Computed values

Task: estimate the DFT (LDA) result for the (001) facet of rocksalt lead telluride (film 13.1 angstroms in thickness) (remark: doubtful: it includes the strain energy of another functional's geometry).
Answer: surface energy γ 0.27 J/m^2

Task: estimate the PET-OMat-S (machine-learned potential) result for Fe5Co2Ni3 (P4/mmm, tetragonal).
Answer: isotropic shear modulus μ (Hill approximation) 62.48 GPa, polycrystalline Young's modulus (Hill) 165.3 GPa, elastic stiffness constant C11 276.5 GPa, elastic stiffness constant C12 40.40 GPa, elastic stiffness constant C13 136.8 GPa and elastic stiffness constant C33 224.2 GPa

Q: What does HSEsol give for Br(Se) in 2H-tungsten diselenide (biaxial ε∥ = +1% on (0001), 6.25% Br) (remark: doubtful: the k-mesh, or the interpolation on it, may be too coarse)?
A: The calculated width of the largest electronic gap close to EF is 0.661 eV, the total spin magnetic moment of the cell is 1 Bohr magnetons and the maximum atom-resolved spin moment is 0.305 Bohr magnetons.
Experiment gives WSe2 (P63/mmc) a band gap of 1.2 eV (n-type).

Task: estimate the PET-OMAD-S (machine-learned potential) result for the (11-20) surface of wurtzite AlSb (P63mc) (10.9 Å film).
Answer: surface energy γ 0.56 J/m^2

Task: estimate the rVV10 result for a neutral O interstitial in AlB5N6 (Cm) (36-atom cell, from the pure elements).
Answer: ΔEf 0.31 eV

Q: What does DFT-PBEsol give for the (001) surface of Ti2VC3 (Immm) (13.5 Å film)?
A: The work function is 3.60 eV.

Task: estimate the PET-OMAD-S+D3(BJ) (machine-learned potential) result for In4Se3S (C2/m, monoclinic).
Answer: ΔEf -0.46 eV per atom

Task: estimate the PET-MAD-S 1.6 (machine-learned potential) result for CdMg3SeTeS2 (Pmm2, orthorhombic).
Answer: isotropic shear modulus μ (Hill approximation) 18.10 GPa, polycrystalline Young's modulus (Hill) 48.37 GPa, highest phonon frequency at q = 0 for the cell used in the calculation 335.4 cm⁻¹, excess enthalpy over a mechanical mixture of Pmm2 CdMg3SeTe3 and Pmm2 CdMg3SeS3 33.75 meV per atom, VRH Poisson's ratio 0.336 and speed of sound (longitudinal, polycrystalline) 4.546 km/s

Q: What does DFT-PBE give for the (11-20) facet of silver cobalt oxide (AgCoO2) (R-3m, rhombohedral) (film 8.5 angstroms in thickness)?
A: The electron affinity is 4.39 eV.

Task: estimate the MACE-MPA-0 (machine-learned potential) result for VNbO4 (I-4m2, tetragonal).
Answer: volume per atom 12.9 A^3/atom

Task: estimate the DFT-PBEsol result for the (100) facet of ZrCuSiAs (P4/nmm, tetragonal) (film 7.3 angstroms in thickness).
Answer: mean nearest-neighbour distance 2.484 Å, z_max − z_min of the slab's atomic positions 5.966 Å and shortest interatomic distance d_min 2.377 Å

Q: What does DFT (LDA) give for the (11-20) surface of C40 TaSi2 (P6222) (8.7 Å film)?
A: The work function is 4.43 eV.
In the lab, TaSi2 (P6222) shows a work function of 4.71 eV (298 K).